Calculated properties

ZrF4(100) in the β phase, reaction Zr* + 4 F* + 3 NH3(g) → Zr vacancy + ZrF(NH2)3(g) + 3 HF(g) at a top Zr atom (originally bonded to 6 F), 1.54 nm² cell by rev-vdW-DF2//r2SCAN+rVV10 (remark: r2SCAN+rVV10 missed its lab check on which materials etch) => overall ΔE per removed atom 6.31 eV
NiCl2(10-14), reaction Ni* + 2 Cl* + CH3SH(g) → Ni vacancy + NiCl(SCH3)(g) + HCl(g) at a top Ni atom (originally bonded to 5 Cl), 1.44 nm² cell by HSE06-D3(BJ)//r2SCAN+rVV10 (remark: r2SCAN+rVV10 missed its lab check on which materials etch) => overall ΔE per removed atom 3.70 eV
chlorinated (-111)-oriented slab of monoclinic HfO2 with 9.2 × 10¹⁴ chlorine atoms per cm², reaction Hf* + 4 Cl* + Hhfac(g) → Hf vacancy + HfCl3(hfac)(g) + HCl(g) at a top Hf atom (originally bonded to 4 O and 3 Cl), 1.31 nm² cell by r2SCAN+rVV10 (remark: this method missed its lab check on which materials etch; includes the strain of a crowded layer; may include a rearrangement of the surface) => overall ΔE per removed atom 1.29 eV
(10-10) surface of fluorinated wurtzite-type ZnO, 11.9 F atoms/nm², reaction Zn* + 2 F* + HCl(g) → Zn vacancy + ZnFCl(g) + HF(g) at a top Zn atom (originally bonded to 4 F and 1 O), 1.34 nm² cell by HSE06-D3(BJ)//r2SCAN+rVV10 (remark: r2SCAN+rVV10 missed its lab check on which materials etch; the surface is metastable, as it has a lower form) => overall ΔE per removed atom 1.86 eV
β-ZrF4(100), reaction Zr* + 4 F* + 2 HNMe2(g) → Zr vacancy + ZrF2(NMe2)2(g) + 2 HF(g) at a top Zr atom (originally bonded to 6 F), 1.54 nm² cell by ωB97M-V//r2SCAN+rVV10 (remark: r2SCAN+rVV10 missed its lab check on which materials etch) => overall ΔE per removed atom 5.84 eV
SrF2(111), reaction Sr* + 2 F* + Si(CH3)3(OCH3)(g) → Sr vacancy + SrF(OCH3)(g) + SiF(CH3)3(g) at a top Sr atom (originally bonded to 7 F), 1.29 nm² cell by RPBE//r2SCAN+rVV10 (remark: r2SCAN+rVV10 missed its lab check on which materials etch) => overall ΔE per removed atom 5.17 eV
YF3(010), reaction Y* + 3 F* + 2 SiH4(g) → Y vacancy + YH2F(g) + 2 SiH3F(g) at a top Y atom (originally bonded to 8 F), 1.66 nm² cell by ωB97M-V//r2SCAN+rVV10 (remark: r2SCAN+rVV10 missed its lab check on which materials etch) => overall ΔE per removed atom 9.11 eV
CuO (bulk) in P21/c, etch reaction CuO(s) + 2 Hhfac(g) → Cu(hfac)2(g) + H2O(g) by HSE06-D3(BJ)//r2SCAN+rVV10 (remark: only r2SCAN+rVV10 has a lab check's verdict; r2SCAN+rVV10 distorts this crystal's cell) => overall ΔE per removed atom -0.03 eV
bare bixbyite In2O3(111), reaction In* + 3 HCl(g) + 2 CH3CN(g) → In vacancy holding 3 H + InCl3(CH3CN)2(g) at a top In atom (originally bonded to 5 O), 1.78 nm² cell by HSE06-D3(BJ)//r2SCAN+rVV10 (remark: not checked against measurements) => overall ΔE per removed atom -2.82 eV
CoCl2(10-14), reaction Co* + 2 Cl* + 2 CH4(g) → Co vacancy + Co(CH3)2(g) + 2 HCl(g) at a top Co atom (originally bonded to 5 Cl), 1.49 nm² cell by ωB97M-V//r2SCAN+rVV10 (remark: r2SCAN+rVV10 missed its lab check on which materials etch) => overall ΔE per removed atom 7.10 eV
LiF (bulk) in Fm-3m, etch reaction LiF(s) + CO(g) → LiF(CO)(g) by HSE06-D3(BJ)//r2SCAN+rVV10 (remark: only r2SCAN+rVV10 has a lab check's verdict) => overall ΔE per removed atom 2.78 eV
fluorinated β-Ga2O3(010), with 11.6 F per nm², reaction Ga* + 3 F* + CH3CN(g) → Ga vacancy + GaF3(CH3CN)(g) at a top Ga atom (originally bonded to 3 F and 2 O), 1.37 nm² cell by rev-vdW-DF2//r2SCAN+rVV10 (remark: not checked against measurements; the surface is metastable, as it has a lower form) => overall ΔE per removed atom 2.89 eV
amorphous form of HfF4, reaction Hf* + 4 F* + SiCl4(g) → Hf vacancy + HfF3Cl(g) + SiFCl3(g) at a top Hf atom (originally bonded to 6 F), 1.39 nm² cell by r2SCAN+rVV10 (remark: this method missed its lab check on which materials etch; one site of one small amorphous model) => overall ΔE per removed atom 2.63 eV
F-terminated α-Al2O3(0001) (15.3 F/nm²), reaction Al* + 3 F* + 2 Hacnac(g) → Al vacancy + AlF(acnac)2(g) + 2 HF(g) (acnac = 4-iminopent-2-en-2-olate) at a top Al atom (originally bonded to 3 O and 3 F), 1.37 nm² cell by ωB97M-V//r2SCAN+rVV10 (remark: r2SCAN+rVV10 missed its lab check on which materials etch) => overall ΔE per removed atom 3.77 eV
AlF3 (bulk) in R-3c, etch reaction AlF3(s) + N2H4(g) → AlF3(N2H4)(g) by r2SCAN+rVV10 => overall ΔE per removed atom 1.51 eV
fluorinated monoclinic HfO2(-111), with 18.3 F per nm², reaction Hf* + 4 F* + 3 Sn(acac)2(g) → Hf vacancy + HfF(acac)3(g) + 3 SnF(acac)(g) at a top Hf atom (originally bonded to already come out onto the surface, 6.3 Å from its site, and has 6 F), in a rebuilt form of the surface, 1.31 nm² cell by RPBE//r2SCAN+rVV10 (remark: r2SCAN+rVV10 missed its lab check on which materials etch; the surface has many rebuilt forms, and lower ones may exist; the surface is metastable, as it has a lower form) => overall ΔE per removed atom 0.32 eV
bulk TiO2 in P42/mnm, etch reaction TiO2(s) + 4 Hhfac(g) → Ti(hfac)4(g) + 2 H2O(g) by r2SCAN+rVV10 => overall ΔE per removed atom -0.04 eV
amorphous form of AlOF, reaction Al* + 3 F* + 2 pyridine(g) → Al vacancy + AlF3(py)2(g) (py = pyridine) at a top Al atom (originally bonded to 4 F and 2 O), in a rebuilt form of the surface, 1.39 nm² cell by RPBE//r2SCAN+rVV10 (remark: not checked against measurements; one site of one small amorphous model) => overall ΔE per removed atom 1.11 eV
GaF3(01-12) (5-fold-coordinated site), reaction Ga* + 3 F* + 3 Hacac(g) → Ga vacancy + Ga(acac)3(g) + 3 HF(g) at a top Ga atom (originally bonded to 5 F), 2.01 nm² cell by rev-vdW-DF2//r2SCAN+rVV10 (remark: r2SCAN+rVV10 missed its lab check on which materials etch) => overall ΔE per removed atom 2.83 eV
bulk LaCl3 in P63/m, etch reaction LaCl3(s) + pyridine(g) → LaCl3(py)(g) (py = pyridine) by HSE06-D3(BJ)//r2SCAN+rVV10 (remark: only r2SCAN+rVV10 has a lab check's verdict) => overall ΔE per removed atom 2.24 eV
bulk Ru in P63/mmc, etch reaction Ru(s) + HCOOH(g) → Ru(HCOO)(g) + 0.5 H2(g) by r2SCAN+rVV10 => overall ΔE per removed atom 5.61 eV
SnF4 (bulk) in I4/mmm, etch reaction SnF4(s) + 3 CH3SH(g) → SnF(SCH3)3(g) + 3 HF(g) by rev-vdW-DF2//r2SCAN+rVV10 (remark: only r2SCAN+rVV10 has a lab check's verdict) => overall ΔE per removed atom 0.77 eV
InF3 (bulk) in R-3c, etch reaction InF3(s) + 3 HBr(g) → InBr3(g) + 3 HF(g) by ωB97M-V//r2SCAN+rVV10 (remark: only r2SCAN+rVV10 has a lab check's verdict) => overall ΔE per removed atom 0.95 eV
sixfold-coordinated site on ScF3(100), reaction Sc* + 3 F* + 2 SiI4(g) → Sc vacancy + ScFI2(g) + 2 SiFI3(g) at a top Sc atom (originally bonded to 6 F), 1.62 nm² cell by ωB97M-V//r2SCAN+rVV10 (remark: r2SCAN+rVV10 missed its lab check on which materials etch; includes a rearrangement of the surface; the vacancy's form may be peculiar to r2SCAN+rVV10) => overall ΔE per removed atom 3.88 eV
MgCl2 (bulk) in R-3m, etch reaction MgCl2(s) + iPrOH(g) → MgCl(OiPr)(g) + HCl(g) by ωB97M-V//r2SCAN+rVV10 (remark: only r2SCAN+rVV10 has a lab check's verdict) => overall ΔE per removed atom 3.54 eV
MgF2(110), reaction Mg* + 2 F* + pyridine(g) → Mg vacancy + MgF2(py)(g) (py = pyridine) at a top Mg atom (originally bonded to 5 F), 1.58 nm² cell by rev-vdW-DF2//r2SCAN+rVV10 (remark: not checked against measurements) => overall ΔE per removed atom 4.05 eV
bulk ZnF2 in P42/mnm, etch reaction ZnF2(s) + 2 CH4(g) → Zn(CH3)2(g) + 2 HF(g) by ωB97M-V//r2SCAN+rVV10 (remark: only r2SCAN+rVV10 has a lab check's verdict) => overall ΔE per removed atom 4.42 eV
CuCl2 (bulk) in C2/m, etch reaction CuCl2(s) + en(g) → CuCl2(en)(g) (en = ethylenediamine) by rev-vdW-DF2//r2SCAN+rVV10 (remark: only r2SCAN+rVV10 has a lab check's verdict) => overall ΔE per removed atom 0.00 eV
amorphous form of HfOF2, reaction Hf* + 4 F* + 2 Hhfac(g) → Hf vacancy + HfF2(hfac)2(g) + 2 HF(g) at a top Hf atom (originally bonded to 6 F), 1.39 nm² cell by HSE06-D3(BJ)//r2SCAN+rVV10 (remark: r2SCAN+rVV10 missed its lab check on which materials etch; one site of one small amorphous model) => overall ΔE per removed atom 2.10 eV
LaF3 (bulk) in P-3c1, etch reaction LaF3(s) + PMe3(g) → LaF3(PMe3)(g) by HSE06-D3(BJ)//r2SCAN+rVV10 (remark: only r2SCAN+rVV10 has a lab check's verdict) => overall ΔE per removed atom 3.47 eV
elemental Cu in bulk form in Fm-3m, etch reaction Cu(s) + HCl(g) + PEt3(g) → CuCl(PEt3)(g) + 0.5 H2(g) by RPBE//r2SCAN+rVV10 (remark: only r2SCAN+rVV10 has a lab check's verdict) => overall ΔE per removed atom -0.59 eV
CuCl (bulk) in F-43m, etch reaction CuCl(s) + 2 CNCH3(g) → CuCl(CNCH3)2(g) by rev-vdW-DF2//r2SCAN+rVV10 (remark: only r2SCAN+rVV10 has a lab check's verdict) => overall ΔE per removed atom -0.89 eV